HSE06 hybrid DFT gives the N_O defect in anatase (TiO2) (net magnetization 1 μB (q = +2), 0 μB (q = +1), metastable geometry for q = +2) (remark: one charge is never the lowest (negative U); such energies were too low in their lab check) a vertical photoionization energy (electron release from charge +1) of 2.54 eV. HSE06 hybrid DFT predicts that Rh on Hf's site in HfZrO4 [Pc] (net spin 1 μB at charge -4 and 0 μB at charge -5, in a metastable form at charge -5) (remark: it has rearranged away from the named sites; one charge is never the lowest (negative U); such energies were too low in their lab check) has a vertical photoionization energy (electron release from charge -5) of 1.67 eV. DD-r²SCAN predicts that the Pd_Zr defect in monoclinic ZrO2 (net magnetization 2 μB (q = +2), 1 μB (q = +1), metastable geometry for q = +1) (remark: the same atoms are lower as another defect; the host also self-traps holes; such values missed their lab check) has a vertical photoionization energy (hole release from charge +2) of 1.82 eV.